Simulation summary

sodium iron oxide Na2FeO3 (Cmc2_1) / r2SCAN+U / ΔHf: -1.54 eV/atom
iron(II) iodide (Ibam) / r2SCAN+rVV10 / ΔHf: -0.35 eV/atom; vs experimental value: FeI2 (P-3m1): formation enthalpy -113 kJ/mol, or -0.3904 eV/atom (298 K)
lithium ditellurite (C2/c) / r2SCAN+rVV10 / ΔHf: -1.52 eV/atom
potassium tetrafluoroberyllate (Fd-3m) / r2SCAN / ΔHf: -3.16 eV/atom
Mo3O5 (C2/c) / r2SCAN+U / ΔHf: -1.91 eV/atom
ZnMnSe2 (Pmc21) / r2SCAN+rVV10 / ΔHf: -0.86 eV/atom
PbCdO2F2 (Fdd2) / r2SCAN / ΔHf: -1.67 eV/atom
Mn2SnSe3S (Amm2) / r2SCAN / ΔHf: -0.73 eV/atom